Computed values

Q: What does r2SCAN give for an O atom (bonded to 2 In, 1 Ga and 1 Zn; 3.75 Å from the defect) at an O vacancy holding one H (charge +1; as H on metal; the missing O was bonded to 1 In, 1 Ga and 1 Zn; nearest metals In at 1.9 Å, Ga at 2.3 Å, Zn at 2.4 Å, In at 2.8 Å and In at 3.4 Å) in InGaZnO₄ (amorphous) (remark: such values missed their lab check; a learned potential made the glass)?
A: The electric quadrupole coupling constant C_Q of the O-17 nucleus is -1.85 MHz and the η_Q is 0.37.

Task: estimate the rev-vdW-DF2 result for ring-opening reaction of cyclo[CCCCCH(O)CH]* to adsorbed CCHCH(O)CCC over Mo(110) (remark: not checked against measurements).
Answer: Δ_rE for separately adsorbed species -0.83 eV

Q: What does one-shot HSE06 on r²SCAN+rVV10 orbitals and geometries give for a substrate-free HfO₂ film 12 cation layers thick, cut parallel to the (112) plane of the tetragonal P42/nmc crystal (Miller indices referred to a 3.6 × 3.6 × 5.2 Å cell, clean surface, symmetry-constrained) (remark: not checked against measurements)?
A: The relative energy of the parent bulk polymorph, referenced to bulk monoclinic P21/c is 155.5 meV per cation.

Task: estimate the rev-vdW-DF2 result for the band of the rock of SiH3 bonded to O (2 modes per cell) at the reacting site before the step O-H* + O-SiH3* → (O)2SiH2* + H2 (earlier: SiH3(NiPr2) binds at O-H and loses NiPr2 as HNiPr2) on amorphous SiO₂ with 4.1 OH/nm² (slab model with a cell area of 1.5 nm²) (remark: such values missed their lab check in r2SCAN+rVV10; one small patch, and a learned potential made the glass; less sure, as it couples to atoms that were held).
Answer: mean harmonic wavenumber weighted by IR intensity 714 cm^-1